Formula & Space group & System & lab value & Theory & Remark & Result \\
\hline
Cl6 K2 Ni1 V1 & No. 148 & - & - & r2SCAN+U & - & ΔH$_{f}$ -1.67 eV per atom \\
tetragonal CrNbF$_{6}$ & I4/m, no. 87 & - & - & r2SCAN+U & - & calculated minimum vertical gap between the valence and conduction bands 1.01 eV \\
triclinic Cs$_{3}$NiO$_{2}$(O$_{2}$)$_{2}$ & P-1, no. 2 & - & - & r2SCAN+U & - & ΔH$_{f}$ -1.10 eV per atom \\
monoclinic Mg$_{2}$Ti$_{3}$F$_{15}$ & P2/m, no. 10 & - & - & r2SCAN & - & calculated band gap E$_{g}$ 0.00 eV \\
tetragonal V$_{2}$MnRu$_{4}$Sn & P4/mmm, no. 123 & - & - & r2SCAN & - & ΔH$_{f}$ -0.34 eV per atom \\
CoO(OH) & Pmn21 & - & CoO(OH) (NaHF2 type, R-3m): density 4.92 g/cm³ (X-ray density, X-ray powder diffraction) & r2SCAN & - & ρ 5.62 g/cm3; energy above the lowest-energy combination of other phases 15 meV per atom; cohesive energy (E$_{coh}$) 4.42 eV per atom \\
ScNbGe & P4/nmm & - & - & r2SCAN & - & ρ 6.13 g/cm3; N(E$_{F}$) 0.46 per eV per atom \\
SnP2Se2S4 & P1 & gap: HSE06, wavelength: 589, thickness: 500 & - & r2SCAN with independent particles and HSE06's gap, where absorption reaches 1 per μm & by direct transitions alone, 0.30 eV above the indirect gap & absorption onset (α = 1 μm⁻¹) 1.90 eV \\
LiCa3TaN4 & P-1 & - & - & PBE & - & cell volume per atom 15.5 Å³ per atom \\
orthorhombic LiV$_{2}$O$_{4}$ & Imma, no. 74 & - & - & r2SCAN+U & - & ρ 4.07 g/cm3 \\
Sb2SeS2 & Cm & - & - & r2SCAN+rVV10 & - & magnetization M 0.00 μB per atom \\
monoclinic SrNiF$_{5}$ & C2/m, no. 12 & - & - & r2SCAN+U & - & magnetization M 0.00 μB per atom \\
FeMo(SO4)3 & R-3 & - & - & r2SCAN & - & cell volume per atom 13.4 Å³ per atom \\
tetragonal ScCo$_{2}$Ge$_{2}$ & I4/mmm, no. 139 & - & - & r2SCAN & - & magnetization M 0.00 μB per atom \\
orthorhombic LiEuCl$_{3}$ & Pnma, no. 62 & - & - & r2SCAN+U, with Eu²⁺ and U = 5 eV & - & r2SCAN+U bandgap with 4f electrons treated as valence 4.52 eV \\
Heusler MgNi$_{2}$In & - & - & - & the RPA on formation and cohesion (on PBEsol's orbitals) & from fcc In & formation energy in the random phase approximation -0.22 eV per atom \\